DFT results

## BaZnPb2 (space group I4/mmm)
DFT (PBEsol) results
elastic stiffness constant C33: 53.56 GPa
elastic stiffness constant C44: 21.41 GPa
ν (Hill average): 0.297
polycrystalline longitudinal sound velocity: 2.662 km/s
polycrystalline shear wave velocity: 1.429 km/s
elastic-constant Debye temperature TD: 155.3 K

## MgScPt2Ga2 (space group P-3m1)
RPA@r²SCAN results
heat of formation: -0.89 eV atom⁻¹

## cubic Ag7Co (space group Fm-3m, No. 225), same cell size and shape as CoPd7
PET-OMat-S (machine-learned potential) results
shear modulus (VRH average): 47.23 GPa
Hill-averaged Young's modulus: 130.6 GPa
elastic stiffness constant C11: 215.8 GPa
elastic stiffness constant C12: 170.5 GPa
elastic stiffness constant C44: 76.90 GPa
ν (Hill average): 0.383

## triclinic C4Cl4S3 (space group P-1, No. 2), at 2 GPa
HSE06+D3 results
unit cell dimension a: 7.329 Å
b: 7.666 Å
cell parameter along the c axis: 8.478 Å
mass per unit volume: 2.263 g/cm^3
average nearest-neighbor distance: 1.641 Å
minimum first-shell distance around Cl: 1.677 Å

## rhombohedral Au2GaRuSc4 (space group R-3m, No. 166)
DFT (PBEsol) results
heat of formation: -0.72 eV atom⁻¹

## tetragonal LaMnP2V (space group I-4m2, No. 119), same cell size and shape as SrVMnP2
hybrid DFT (HSE06) results
remark: doubtful
net magnetization: 0.32 μB per atom

## triclinic C6H12Bi2O8 (space group P-1, No. 2)
MACE-MPA-0+D3(BJ) (machine-learned potential) results
remark: doubtful: it relaxed to a cell whose proportions differ from the given one's by over 8%
shear modulus (VRH average): 5.36 GPa
Hill-averaged Young's modulus: 14.24 GPa
ν (Hill average): 0.329

## hexagonal C2InNb4Sn (space group P-6m2, No. 187)
DFT (PBEsol) results
remark: without LO-TO splitting
top zone-centre optical mode: 648 1/cm

## rhombohedral HgS2SeZn2 (space group R3m, No. 160)
Stillinger-Weber (force field) results
shear modulus (VRH average): 25.85 GPa
Hill-averaged Young's modulus: 69.72 GPa
elastic stiffness constant C11: 107.4 GPa
elastic stiffness constant C12: 58.08 GPa
elastic stiffness constant C13: 58.71 GPa
elastic stiffness constant C33: 126.4 GPa

## orthorhombic CdMgTe2 (space group Amm2, No. 38)
DFT (r2SCAN) results
hole eff. mass (directional harmonic avg.): 0.495 m_e
shear modulus (VRH average): 9.90 GPa
Hill-averaged Young's modulus: 25.84 GPa
ν (Hill average): 0.305
polycrystalline longitudinal sound velocity: 2.752 km/s

## Sc5In2N7 (space group C2/m), C2/m order with 48% unlike pairs
vdW-DF-cx results
volume: 11.8 Å3/atom

## rhombohedral Ba2BiO6Sb, (0001) biaxial strain, ε∥ = +1%, ε⊥ = 0
DFT (r2SCAN) results
median energy of optical excitations: 7.371 eV
strain energy per atom: 2.616 meV atom⁻¹
average in-plane stress (tensile positive): 3.000 GPa

## cubic Ga12Hf (space group Fm-3m, No. 225)
PET-OMAD-S (machine-learned potential) results
heat of formation: 0.34 eV atom⁻¹

## orthorhombic Ir4NiPd (space group Amm2, No. 38)
DFT (PBEsol) results
heat of formation: 0.10 eV atom⁻¹

## C40 MoSi2, under uniaxial strain of -3% in the [0001] direction
DFT (r2SCAN) results
strain energy per atom: 15.64 meV atom⁻¹
longitudinal stress in uniaxial tension (+) or compression (−): -12.75 GPa

## tetragonal MgScSi6 (space group P4/mmm, No. 123)
PET-OMat-S (machine-learned potential) results
shear modulus (VRH average): 23.10 GPa
Hill-averaged Young's modulus: 62.98 GPa
elastic stiffness constant C11: 111.0 GPa
elastic stiffness constant C12: 50.09 GPa
elastic stiffness constant C13: 67.04 GPa
elastic stiffness constant C33: 101.9 GPa